We ran r²SCAN on RbCdInI6 (rubidium cadmium indium iodide) (space group No. 149) and found that its D_calc is 4.304 g/cc, its average nearest-neighbor distance ⟨dNN⟩ is 3.031 Å, its a is 7.637 Å, its unit-cell parameter c is 8.204 Å and its mean bond length at the I site for 2-fold coordination is 2.973 Å. When the (110) surface of VMn2Co intermetallic (space group No. 225) (slab thickness = 4.0 Å) is calculated with r²SCAN (remark: doubtful), the spin polarization near the Fermi level is -32.87 % and the maximum local spin moment is 3.579 μB. We ran SevenNet-0 (machine-learned potential) on TlNbOF4 (space group C2) and found that its heat of formation is -2.66 eV/atom. When the CaCo2B2N(100) surface (space group No. 139) (slab thickness = 5.1 Å) is calculated with HSE12s (remark: doubtful: this k-mesh is coarse for a metal), the work function φ is 3.77 eV. We ran EAM (force field) on CoPt3Ni3 intermetallic (space group No. 44) (remark: without LO-TO splitting) and found that its highest phonon wavenumber at q = 0 (without LO–TO splitting) is 268 cm⁻¹. We ran r²SCAN on Fe5Al6 intermetallic (space group No. 71) and found that its density of electronic states g(E) within roughly 0.4 eV on either side of the Fermi level is 0.651 states/eV per atom, its spin polarization near the Fermi level is -37.38 % and its maximum local spin moment is 2.168 μB. When oxygen substituting for phosphorus in B8 AlP (1 of 24 replaced) is calculated with WC (remark: doubtful: it includes the strain energy of another functional's geometry), the ΔE_sub is -2.87 eV. When La substituting for Ca in CaCo5 (space group P6/mmm) (1 in 6) is calculated with r²SCAN, the ΔE_sub is -0.61 eV. We ran r²SCAN on Rh3AlPt23 intermetallic (space group No. 44) and found that its density of electronic states g(E) within roughly 0.4 eV on either side of the Fermi level is 1.324 states/eV per atom. We ran r²SCAN on AgAuCu4I4Br4 (space group No. 44) and found that its volume is 29.6 Å³ per atom. We ran SevenNet-l3i5 (machine-learned potential) on Cr2CoB2 (chromium cobalt boride) (space group No. 127) and found that its C44 is 196.5 GPa, its Poisson's ratio νH in the Hill approximation is 0.310, its longitudinal acoustic velocity (polycrystalline average) is 8.193 km s⁻¹, its isotropic aggregate VS is 4.302 km s⁻¹ and its Debye temperature (elastic) is 690.3 K. When the (100) surface of SrTaIr (space group P4/nmm) (6.8 Å film) is calculated with PBEsol, the work function φ is 3.42 eV. We ran r2SCAN+SOC on the (100) surface of YRh2Sn intermetallic (space group No. 139) (slab thickness = 6.7 Å) (remark: doubtful: it includes the strain energy of another functional's geometry) and found that its surface energy γ is 1.28 J/m2. When TiNi9Sb2 (titanium nickel antimonide) (space group No. 123) is calculated with r²SCAN, the density of electronic states g(E) within roughly 0.4 eV on either side of the Fermi level is 0.631 states/eV per atom. When a neutral indium vacancy defect in InGa3Te2Se2 (space group No. 160) (simulation box of 32 atoms) is calculated with r2SCAN+D3(BJ) (remark: doubtful: the moment doesn't fit the electron count, so bands are partly filled on this k-mesh), the calculated energy of the lowest unoccupied state relative to the highest occupied state is 0.000 eV. When the (11-20) surface of Ti2Si (titanium silicide) (space group No. 194) (slab thickness = 8.8 Å) is calculated with r2SCAN+rVV10, the work function φ is 4.39 eV. When Co substituting for Rh (12-fold site) in LaSc2Rh9 (space group C2/m) (1 in 27) is calculated with N12, the density of electronic states g(E) within roughly 0.4 eV on either side of the Fermi level is 1.047 states/eV per atom, the spin polarization near the Fermi level is -4.61 %, the total spin moment ms of the cell is 1.307 μB and the maximum local spin moment is 1.024 μB. We ran HSE06 on phosphorus substituting for tellurium (next to 1 Cd and 3 Hg) in Cd3HgS2Te2 (space group No. 160) (1 of 8 replaced) (remark: doubtful) and found that its total spin moment ms of the cell is 0.000 μB and its maximum local spin moment is 0.000 μB. When F substituting for O (site 2 of 2) in Ta2VO6 (space group P42/mnm) (1 in 24) is calculated with r2SCAN+D3(BJ) (remark: not the ground state), the total spin moment ms of the cell is 11 μB and the maximum local spin moment is 2.223 μB. We ran r²SCAN on the In5N4P(11-20) surface (space group No. 160) (slab thickness = 7.2 Å) and found that its CBM depth below vacuum is 4.60 eV. When the (110) surface of HfTa2Mn3 (space group P4/mmm) (4.3 Å film) is calculated with r²SCAN, the total magnetic moment per atom is 0.96 Bohr magnetons per atom. When Ca10InHg5 intermetallic (space group No. 65) (small pair separation) is calculated with HSE06, the density of electronic states g(E) within roughly 0.4 eV on either side of the Fermi level is 0.696 states/eV per atom. We ran BLYP on SrPb2Te2Se (space group No. 5) and found that its calculated energy band gap is 1.26 eV. When a neutral sulfur-on-platinum antisite defect in a sheet of Hf2Pt2S3Se5 (36-atom cell, chemical potentials of the pure elements) is calculated with r²SCAN, the energy of formation is 2.64 eV. We ran HSEsol on Zr5Ru intermetallic (space group No. 123) and found that its density of electronic states g(E) within roughly 0.4 eV on either side of the Fermi level is 0.861 states/eV per atom. When the (100) surface of NaLiZnO2 (space group C2/m) (5.3 Å film) is calculated with HSE06, the average nearest-neighbor distance ⟨dNN⟩ is 1.970 Å, the film thickness t from the outermost nuclear positions is 3.851 Å and the shortest interatomic distance d_min is 1.903 Å. When MoWIn2O8 (molybdenum tungsten indium oxide) (space group No. 2) is calculated with r²SCAN, the heat of formation is -2.04 eV/atom. We ran HISS on neutral interstitial nitrogen in Y2ScZr3N6 (yttrium scandium zirconium nitride) (space group No. 12) (simulation box of 36 atoms) and found that its density of electronic states g(E) within roughly 0.4 eV on either side of the Fermi level is 0.200 states/eV per atom. We ran r²SCAN on cadmium substituting for zinc in Pt2CuZn intermetallic (space group No. 123) (1 of 8 replaced) (remark: doubtful: the average over energy may be far from the value at the Fermi level itself, and can even change the other way) and found that its density of electronic states g(E) within roughly 0.4 eV on either side of the Fermi level is 0.501 states/eV per atom. When Pd8BiP3 (palladium bismuth phosphide) (space group No. 8) is calculated with HSE06, the heat of formation is -0.56 eV/atom. When MgY2S4 (magnesium yttrium sulfide) (space group No. 36) is calculated with HSE06, the calculated widest band gap in the vicinity of the Fermi level is 2.134 eV and the calculated energy of the lowest unoccupied state relative to the highest occupied state is 2.134 eV. Measurements on MgY2S4 (monoclinic) find a band gap of 2.38 eV. When manganese substituting for lead in PbO2 (lead oxide) (space group No. 62) (1 of 8 replaced) is calculated with LDA, the density of electronic states g(E) within roughly 0.4 eV on either side of the Fermi level is 0.133 states/eV per atom, the spin polarization near the Fermi level is 77.71 %, the total spin moment ms of the cell is 2.764 μB and the maximum local spin moment is 2.306 μB.